N2SSeTeY4 [Cm] by DFT-HSE06 (remark: doubtful) -> CBM effective mass 0.66 m_0
2H-S2Sn, isolated sheet, 1-layer-thick film by r²SCAN+D3(BJ) -> CBM effective mass 0.37 m_0
As2MgO6 [P-31m] by r²SCAN+D3(BJ) -> CBM effective mass 0.39 m_0
NiS6Sr4 [R-3c] by optPBE-vdW -> CBM effective mass 0.63 m_0